Crystal; Symmetry; Theory; Remark; Result
HfSnO4; Pmma; PBE0; -; calculated Eg (direct) 5.486 eV
InSbSe₂Te; R3m; PBE+D3(BJ); doubtful: the gap is so narrow that the bands may be inverted; directional harmonic mean hole mass ⟨1/mh*⟩⁻¹ 0.445 m0